1. Al2Au in Fm-3m, freestanding (111) thin film (t = 0.69 nm), 6-atomic-layer slab, both surfaces Al-terminated, unrelaxed spacing of 0.87 Å to the subsurface Au layer, T = 300 K, transport along [1-21]: r2SCAN meta-GGA (remark: not checked against measurements) ballistic-limit G/W (chemical potential shift Δμ = -0.2 eV) 6.86 G₀/nm, ballistic-limit G/W (chemical potential shift Δμ = -0.1 eV) 6.20 G₀/nm, ballistic-limit G/W (chemical potential shift Δμ = +0.1 eV) 7.75 G₀/nm, ballistic-limit G/W (chemical potential shift Δμ = +0.2 eV) 6.85 G₀/nm
2. PdSi in Pnma, free-standing 1.23 nm thick (001) film, 16 atomic layers, both faces Si-terminated and cut 0.73 Å above the next Pd layer, 300 K, current along [100]: PBEsol on rescaled r2SCAN geometries (remark: not checked against measurements) ballistic-limit G/W (chemical potential shift Δμ = -0.2 eV) 5.11 G₀/nm, ballistic-limit G/W (chemical potential shift Δμ = -0.1 eV) 5.15 G₀/nm, ballistic-limit G/W (chemical potential shift Δμ = +0.1 eV) 8.59 G₀/nm, ballistic-limit G/W (chemical potential shift Δμ = +0.2 eV) 8.54 G₀/nm
3. Al3Zr in I4/mmm, freestanding (101) thin film (t = 0.44 nm), D0₂₃, 9 atomic layers, symmetric Al termination, cleaved 0.49 Å above the next Al plane, 300 K, transport along [1-1-1]: RPBE on rescaled r2SCAN geometries (remark: not checked against measurements; the relaxation wasn't fully converged; functionals differ widely on its moments) ballistic-limit G/W 3.10 G₀/nm, specific ballistic conductance Gb/A 0.543 ×10¹⁵ S/m², ratio of ballistic conductance per cross-sectional area to that of the bulk 1.78, conductivity ratio σ/σ_bulk assuming equal, constant relaxation times 0.786
4. Al3Ir in P6_3/mmc, freestanding (10-10) thin film (t = 0.83 nm), 7-atomic-layer slab, Al termination on both surfaces, 300 K, current ∥ [1-210]: RPBE on rescaled r2SCAN geometries (remark: not checked against measurements) ballistic-limit G/W (chemical potential shift Δμ = -0.2 eV) 4.58 G₀/nm, ballistic-limit G/W (chemical potential shift Δμ = -0.1 eV) 4.08 G₀/nm, ballistic-limit G/W (chemical potential shift Δμ = +0.1 eV) 3.30 G₀/nm, ballistic-limit G/W (chemical potential shift Δμ = +0.2 eV) 4.57 G₀/nm
5. NTa2 in P-3m1, freestanding (01-11) thin film (t = 1.87 nm), 24-atomic-layer slab, both surfaces Ta-terminated, unrelaxed spacing of 0.18 Å to the subsurface N layer, T = 300 K, transport along [11-2-3]: r2SCAN meta-GGA (remark: not checked against measurements) ballistic-limit G/W 14.3 G₀/nm, specific ballistic conductance Gb/A 0.591 ×10¹⁵ S/m², ratio of ballistic conductance per cross-sectional area to that of the bulk 0.681, conductivity ratio σ/σ_bulk assuming equal, constant relaxation times 0.397
6. CoSi2 in Fm-3m, freestanding (110) thin film (t = 1.13 nm), thickness: 6 atomic layers, top-side adsorbate: ordered H at 5 atoms/nm², temperature: 300 K, transport direction: [1-10]: RPBE on rescaled r2SCAN geometries (remark: not checked against measurements) ballistic-limit G/W (chemical potential shift Δμ = -0.2 eV) 8.02 G₀/nm, ballistic-limit G/W (chemical potential shift Δμ = -0.1 eV) 8.96 G₀/nm, ballistic-limit G/W (chemical potential shift Δμ = +0.1 eV) 9.58 G₀/nm, ballistic-limit G/W (chemical potential shift Δμ = +0.2 eV) 8.50 G₀/nm
7. Cu in Fm-3m, freestanding (110) thin film (t = 1.14 nm), thickness: 9 atomic layers, top-side adsorbate: ordered Cl at 5.5 atoms/nm², temperature: 300 K, transport direction: [1-10]: r2SCAN meta-GGA (remark: not checked against measurements) ballistic-limit G/W (chemical potential shift Δμ = -0.2 eV) 11.3 G₀/nm, ballistic-limit G/W (chemical potential shift Δμ = -0.1 eV) 12.7 G₀/nm, ballistic-limit G/W (chemical potential shift Δμ = +0.1 eV) 12.4 G₀/nm, ballistic-limit G/W (chemical potential shift Δμ = +0.2 eV) 11.3 G₀/nm
8. Rh in Fm-3m, freestanding (111) thin film (t = 3.95 nm), at 300 K, for charge transport in the [10-1] direction in a slab of 18 atomic planes: PBEsol on rescaled r2SCAN geometries (remark: not checked against measurements; functionals differ widely on its moments) ballistic-limit G/W (chemical potential shift Δμ = -0.2 eV) 97.9 G₀/nm, ballistic-limit G/W (chemical potential shift Δμ = -0.1 eV) 95.4 G₀/nm, ballistic-limit G/W (chemical potential shift Δμ = +0.1 eV) 95.6 G₀/nm, ballistic-limit G/W (chemical potential shift Δμ = +0.2 eV) 95.3 G₀/nm
9. W in Im-3m, freestanding (110) thin film (t = 4.94 nm), at 300 K, for charge transport in the [1-1-1] direction in a slab of 22 atomic planes: PBEsol on rescaled r2SCAN geometries (remark: not checked against measurements) ballistic-limit G/W (chemical potential shift Δμ = -0.2 eV) 56.9 G₀/nm, ballistic-limit G/W (chemical potential shift Δμ = -0.1 eV) 58.4 G₀/nm, ballistic-limit G/W (chemical potential shift Δμ = +0.1 eV) 67.9 G₀/nm, ballistic-limit G/W (chemical potential shift Δμ = +0.2 eV) 74.2 G₀/nm
10. CW in P-6m2, freestanding (0001) thin film (t = 0.71 nm), 5-atomic-layer slab, W termination on both surfaces, ordered Cl overlayer adsorbed on the upper one at a coverage of 6.8 atoms/nm², 300 K, current ∥ [1-100]: PBEsol + non-self-consistent spin-orbit coupling on rescaled r2SCAN geometries (remark: not checked against measurements; the adsorbed atoms are so close that they probably repel and overlap) ballistic-limit G/W 5.10 G₀/nm, specific ballistic conductance Gb/A 0.559 ×10¹⁵ S/m², ratio of ballistic conductance per cross-sectional area to that of the bulk 1.88, conductivity ratio σ/σ_bulk assuming equal, constant relaxation times 1.39, ballistic conductance relative to the clean film along the same crystal direction 0.830
11. ScAl in Pm-3m, free-standing 1.91 nm thick (110) film, 8 atomic layers, 300 K, current along [001]: PBEsol on rescaled r2SCAN geometries (remark: not checked against measurements) ballistic-limit G/W (chemical potential shift Δμ = -0.2 eV) 8.53 G₀/nm, ballistic-limit G/W (chemical potential shift Δμ = -0.1 eV) 9.09 G₀/nm, ballistic-limit G/W (chemical potential shift Δμ = +0.1 eV) 9.82 G₀/nm, ballistic-limit G/W (chemical potential shift Δμ = +0.2 eV) 10.2 G₀/nm
12. OsSi in Pm-3m, freestanding (111) thin film (t = 1.78 nm), 21-atomic-layer slab, Si termination on both surfaces, 300 K, current ∥ [1-21]: PBEsol on rescaled r2SCAN geometries (remark: not checked against measurements) ballistic-limit G/W 11.2 G₀/nm, specific ballistic conductance Gb/A 0.488 ×10¹⁵ S/m², ratio of ballistic conductance per cross-sectional area to that of the bulk 1.02, conductivity ratio σ/σ_bulk assuming equal, constant relaxation times 0.701
13. Al2Pt in Fm-3m, freestanding (110) thin film (t = 0.63 nm), at 300 K, for charge transport in the [001] direction in a slab of 3 atomic planes: r2SCAN meta-GGA (remark: not checked against measurements) ballistic-limit G/W 7.28 G₀/nm, specific ballistic conductance Gb/A 0.902 ×10¹⁵ S/m², ratio of ballistic conductance per cross-sectional area to that of the bulk 0.979, conductivity ratio σ/σ_bulk assuming equal, constant relaxation times 0.687
14. Al3Os2 in I4/mmm, freestanding (001) thin film (t = 1.42 nm), 10-atomic-layer slab, both surfaces Al-terminated, unrelaxed spacing of 1.26 Å to the subsurface Os layer, T = 300 K, transport along [110]: PBEsol on rescaled r2SCAN geometries (remark: not checked against measurements) ballistic-limit G/W 9.48 G₀/nm, specific ballistic conductance Gb/A 0.519 ×10¹⁵ S/m², ratio of ballistic conductance per cross-sectional area to that of the bulk 0.895, conductivity ratio σ/σ_bulk assuming equal, constant relaxation times 1.09
15. AlOs in Pm-3m, freestanding (100) thin film (t = 3.15 nm), 21-atomic-layer slab, Al termination on both surfaces, 300 K, current ∥ [010]: PBEsol on rescaled r2SCAN geometries (remark: not checked against measurements) ballistic-limit G/W (chemical potential shift Δμ = -0.2 eV) 51.2 G₀/nm, ballistic-limit G/W (chemical potential shift Δμ = -0.1 eV) 47.9 G₀/nm, ballistic-limit G/W (chemical potential shift Δμ = +0.1 eV) 41.8 G₀/nm, ballistic-limit G/W (chemical potential shift Δμ = +0.2 eV) 37.9 G₀/nm
16. WSi2 in I4/mmm, free-standing 1.14 nm thick (110) film, 5 atomic layers, with 5.6 O atoms/nm² adsorbed in an ordered layer on the top face, 300 K, current along [1-10]: PBEsol on rescaled r2SCAN geometries (remark: not checked against measurements) ballistic-limit G/W 5.83 G₀/nm, specific ballistic conductance Gb/A 0.398 ×10¹⁵ S/m², ratio of ballistic conductance per cross-sectional area to that of the bulk 2.89, conductivity ratio σ/σ_bulk assuming equal, constant relaxation times 1.19, ballistic conductance relative to the clean film along the same crystal direction 0.840
17. Al2Sc in Fd-3m, free-standing 1.53 nm thick (111) film, 13 atomic layers, both faces Al-terminated and cut 1.64 Å above the next Sc layer, 300 K, current along [1-21]: PBEsol on rescaled r2SCAN geometries (remark: not checked against measurements) ballistic-limit G/W (chemical potential shift Δμ = -0.2 eV) 10.5 G₀/nm, ballistic-limit G/W (chemical potential shift Δμ = -0.1 eV) 9.09 G₀/nm, ballistic-limit G/W (chemical potential shift Δμ = +0.1 eV) 8.01 G₀/nm, ballistic-limit G/W (chemical potential shift Δμ = +0.2 eV) 6.54 G₀/nm
18. Si2Ta in P6_222, freestanding (0001) thin film (t = 0.87 nm), at 300 K, for charge transport in the [10-10] direction in a slab of 4 atomic planes: PBEsol on rescaled r2SCAN geometries (remark: not checked against measurements) ballistic-limit G/W 6.20 G₀/nm, specific ballistic conductance Gb/A 0.551 ×10¹⁵ S/m², ratio of ballistic conductance per cross-sectional area to that of the bulk 1.53, conductivity ratio σ/σ_bulk assuming equal, constant relaxation times 1.25
19. Nb3Al in Pm-3n, free-standing 0.2 nm thick (100) film, 1 atomic layer, both faces Al/Nb-terminated, 300 K, current along the more conductive in-plane <100> axis: r2SCAN meta-GGA (remark: not checked against measurements; magnetic here, unlike the bulk, perhaps spuriously; functionals differ widely on its moments; another spin state competes) ballistic-limit G/W 2.67 G₀/nm, specific ballistic conductance Gb/A 1.06 ×10¹⁵ S/m², ratio of ballistic conductance per cross-sectional area to that of the bulk 1.10, conductivity ratio σ/σ_bulk assuming equal, constant relaxation times 3.85, G↑/(G↑ + G↓) in the ballistic limit (↑ = majority spin) 62 %
20. Ti in P6_3/mmc, freestanding (0001) thin film (t = 0.7 nm), at 300 K, for charge transport in the [1-100] direction in a slab of 3 atomic planes: PBEsol on rescaled r2SCAN geometries (remark: not checked against measurements; functionals differ widely on its moments) ballistic-limit G/W 10.1 G₀/nm, specific ballistic conductance Gb/A 1.13 ×10¹⁵ S/m², ratio of ballistic conductance per cross-sectional area to that of the bulk 1.80, conductivity ratio σ/σ_bulk assuming equal, constant relaxation times 1.61, G↑/(G↑ + G↓) in the ballistic limit (↑ = majority spin) 44 %
21. Pt2Si in I4/mmm, free-standing 0.33 nm thick (101) film, 3 atomic layers, both faces Pt-terminated and cut 0.82 Å above the next Si layer, 300 K, current along [010]: r2SCAN meta-GGA (remark: not checked against measurements) ballistic-limit G/W 3.71 G₀/nm, specific ballistic conductance Gb/A 0.874 ×10¹⁵ S/m², ratio of ballistic conductance per cross-sectional area to that of the bulk 1.76, conductivity ratio σ/σ_bulk assuming equal, constant relaxation times 1.33
22. HfSi2 in Cmcm, freestanding (001) thin film (t = 0.55 nm), at 300 K, for charge transport in the [1-10] direction in a slab of 3 atomic planes: PBEsol + non-self-consistent spin-orbit coupling on rescaled r2SCAN geometries (remark: not checked against measurements) ballistic-limit G/W 3.96 G₀/nm, specific ballistic conductance Gb/A 0.566 ×10¹⁵ S/m², ratio of ballistic conductance per cross-sectional area to that of the bulk 2.23, conductivity ratio σ/σ_bulk assuming equal, constant relaxation times 2.78
23. NTa in P-6m2, freestanding (0001) thin film (t = 1.3 nm), 9-atomic-layer slab, Ta termination on both surfaces, ordered O overlayer adsorbed on the upper one at a coverage of 6.7 atoms/nm², 300 K, current ∥ [11-20]: PBEsol + non-self-consistent spin-orbit coupling on rescaled r2SCAN geometries (remark: not checked against measurements; a slightly lower magnetic state may exist) ballistic-limit G/W 7.44 G₀/nm, specific ballistic conductance Gb/A 0.446 ×10¹⁵ S/m², ratio of ballistic conductance per cross-sectional area to that of the bulk 23.5, conductivity ratio σ/σ_bulk assuming equal, constant relaxation times 23.5
24. Al3Hf in I4/mmm, freestanding (001) thin film (t = 0.66 nm), D0₂₂ phase, N = 3 layers, double-sided Al termination, 300 K, j ∥ [110]: PBEsol + non-self-consistent spin-orbit coupling on rescaled r2SCAN geometries (remark: not checked against measurements) ballistic-limit G/W 5.03 G₀/nm, specific ballistic conductance Gb/A 0.587 ×10¹⁵ S/m², ratio of ballistic conductance per cross-sectional area to that of the bulk 1.29, conductivity ratio σ/σ_bulk assuming equal, constant relaxation times 0.905